- diffusion of the interstitial O along the coincidence interface of tetragonal WSi2(110) with Si-terminated 3C-SiC(111), matched at 4:9 surface cells, rotated by 0.2°, SiC strained by -1.7% and -2.5%: RPBE (remark: the same calculation in r2SCAN missed its lab check; an idealized interface) defect segregation energy, E_seg, from the WSi₂ bulk to the boundary (negative for attraction) -4.09 eV
- diffusion of the pair of substitutional P and a vacancy on Si sites along the (114)[1-10] symmetric tilt grain boundary in C11b WSi2: r2SCAN (remark: not checked against measurements) defect segregation energy, E_seg, from the WSi₂ bulk to the boundary (negative for attraction) -1.68 eV